Compound & Space group & System & Functional & Remark & Result \\
\hline
Au1 Bi1 Cs1 K1 & Ama2, #40 & - & r²SCAN & doubtful & mean electronic dielectric constant ε$_{∞}$ 7.467; n$_{∞}$ (orientational average) 2.732 \\
As2 Ga2 In5 P5 & R3m, #160 & - & HSE06 & - & computed E$_{g}$^dir 0.908 eV \\
Ca1 F6 In1 V1 & P312, #149 & - & HSEsol & - & lowest zone-centre optic mode frequency (negative when imaginary) 51.58 cm⁻¹ \\
Sc1 Ti1 & P-6m2, #187 & superlattice with a 3 + 3 repeat & r²SCAN & doubtful & enthalpy of formation 0.1 eV atom⁻¹ \\